{"compound": "TaCl* dissociation to Ta* and Cl* on the Si-terminated TaSi2(10-12) surface", "method": "harmonic transition-state theory on r2SCAN+rVV10//rev-vdW-DF2", "remark": "the same calculation in rev-vdW-DF2 missed its lab check on barriers", "decadic logarithm of the forward rate coefficient in s⁻¹ at 200 °C": -6.4, "decadic logarithm of the forward rate coefficient in s⁻¹ at 300 °C": -3.1, "decadic logarithm of the forward rate coefficient in s⁻¹ at 400 °C": -0.9, "log10 of the reverse reaction rate per site in s⁻¹ at unit coverages and 300 °C": 9.0}
{"compound": "unimolecular decomposition Cr(OH)2⁻ → OH + Cr(OH)⁻ in vacuum", "method": "ωB97M-V//ωB97X-D3(BJ)", "remark": "not checked against measurements", "ΔE_diss(0 K) [eV]": 4.18}
{"compound": "amorphous InGaZnO4 (a-InGaZnO4)", "system": "O atom (bonded to 1 In, 1 Ga and 1 Zn; 2.69 Å from the defect) at interstitial H (charge +1; as a hydroxyl; nearest metals Ga at 2.5 Å, Zn at 2.6 Å, Zn at 2.7 Å, In at 2.7 Å and Zn at 3.1 Å)", "method": "LAK on r2SCAN geometries", "remark": "such values missed their lab check; a learned potential made the glass", "nuclear quadrupole coupling constant C_Q of ¹⁷O [MHz]": 4.82}
{"compound": "zinc-blende GeSi", "space_group": "F-43m", "system": "Co on Ge's site, ordered model, charge -1, no free-carrier scattering, 1e20 defects/cm³", "method": "r2SCAN + T-matrix and Boltzmann transport", "remark": "this method missed its lab check on dopants that give free carriers; rough, as its electronic state depends on the k-points; the real, disordered material conducts heat much less well; rough, as its distortion may be an artifact of one k-point", "mode-averaged phonon scattering rate at 0.5 THz due solely to defect-induced mass disorder [ns⁻¹]": 0.00034, "mode-averaged phonon scattering rate at 1 THz due solely to defect-induced mass disorder [ns⁻¹]": 0.0058, "mode-averaged phonon scattering rate at 1.5 THz due solely to defect-induced mass disorder [ns⁻¹]": 0.033, "mode-averaged phonon scattering rate at 2 THz due solely to defect-induced mass disorder [ns⁻¹]": 0.14, "mode-averaged phonon scattering rate at 3 THz due solely to defect-induced mass disorder [ns⁻¹]": 1.9, "mode-averaged phonon scattering rate at 4 THz due solely to defect-induced mass disorder [ns⁻¹]": 4.4}
{"compound": "C on O's site in a stack of orthorhombic Hf0.5Zr0.5O2 between W(001) electrodes with 6.0 more O per nm²", "system": "in the electrode's outer plane at interface 1, at a site bonded to 1 W + 2 Zr, 7.5×10¹³ per cm²", "method": "r2SCAN", "remark": "one site in one model; the defect moves or rebonds away from this site; not checked against measurements", "formation energy at the electrode Fermi level, referenced to graphite and molecular O2 [eV]": 4.31}
{"compound": "bare TiN(100)", "system": "WCl5 adsorbed on a full inhibitor layer of aniline (bound by aniline → C6H6N* + ½ H2; 4.5 per nm²), less one molecule per cell,, 1.78 nm² cell, gas at 10 Pa", "method": "transition-state theory on rev-vdW-DF2//r2SCAN+rVV10", "remark": "not checked against measurements; the adsorbed precursor is ionized, so this holds only at about one per cell; with estimated vibrations", "common logarithm of the fraction of sites occupied by the intact molecule at equilibrium at 400 °C, disregarding reactions": -7.6}
{"compound": "isolated system of one neutral chromium atom and one neutral cesium atom", "system": "lowest unrestricted SCF solution located", "method": "scalar-relativistic r2SCAN", "twice the total spin projection (2S_z) at 0.3 Å": 1, "twice the total spin projection (2S_z) at 0.35 Å": 1, "twice the total spin projection (2S_z) at 0.45 Å": 1, "twice the total spin projection (2S_z) at 0.5 Å": 1, "twice the total spin projection (2S_z) at 0.6 Å": 1, "twice the total spin projection (2S_z) at 0.7 Å": 1}
{"compound": "non-crystalline In–Ga–Zn oxide with [In]:[Ga]:[Zn] = 10:1:1", "system": "In atom (bonded to 5 O at 2.08 to 2.32 Å), pristine, quenched model 1", "method": "r2SCAN with semicore states", "remark": "such values missed their lab check, which had only other elements; a learned potential made the glass", "nuclear quadrupole interaction constant C_Q(¹¹⁵In) [MHz]": -171}